Calculated properties

1. SrS$_4$O$_{13}$ [C2/c, monoclinic]: r2SCAN+SOC spin splitting ΔE$_{VB}$ 0.00 meV, k-linear spin-splitting coefficient of the valence band 0.00 eV Å, conduction-band spin splitting 0.00 meV, conduction-band spin-splitting coefficient α 0.00 eV Å
2. Cu3POSe3 [Cm]: r2SCAN meta-GGA C46 -8.7 GPa
3. Ba$_4$NpPu$_3$O$_{12}$ [R$\bar{3}$, rhombohedral]: r2SCAN+U magnetic polarization J 0.31 T
4. ScPt$_2$Si$_3$ [C2/m, monoclinic]: r2SCAN meta-GGA average Bader volume per Sc atom 11.3 Å3, average Bader volume per Pt atom 23.8 Å3, average Bader volume per Si atom 13.1 Å3
5. Y$_2$PdPt$_4$Al$_3$ [P$\bar{4}$m2, tetragonal]: r2SCAN meta-GGA ρλ figure of merit along the worst transport axis 32.4 ×10⁻¹⁶ Ω m²
6. W$_3$RhB$_3$ [Cmcm, orthorhombic]: r2SCAN meta-GGA C11 546 GPa, C12 264 GPa, C13 253 GPa, C22 526 GPa, C23 235 GPa, C33 527 GPa
7. Rb3NaCo2Cl8 [P-3m1]: r2SCAN+U+rVV10 shifted to the HSE06 gap n$_∞$ 1.62, electronic dielectric constant 2.63, refractive index at 589 nm 1.64, optical anisotropy Δn in the long-wavelength limit 0.031, Δn(589 nm) 0.034, ν$_d$ 42
8. Ac2FePuO8 [P-1]: r2SCAN+U calculated energy band gap 1.23 eV